| compound | system | method | remark | O 1s binding energy (referenced to the vacuum level of the adsorbate-free surface, calibrated to one measured line) [eV] | ΔEB(O 1s) relative to the substrate line [eV] |
|---|---|---|---|---|---|
| α-cristobalite SiO2(101) with 4.9 single silanols per nm² | surface O atom (bonded to Si, and to Hf of the adsorbate; 0.3 Å below the adsorbate-free surface's top heavy atom) beside the adsorbed product of the step O-HfCl3* + MeOH → O-HfCl2(OMe)* + HCl (earlier: HfCl4 binds at O-H and loses Cl as HCl), coverage 0.61 per nm² | HSE06 ΔSCF on r2SCAN+rVV10 geometries | its lab check passed, but had no case like this; the product may have lower forms | 537.09 | -0.86 |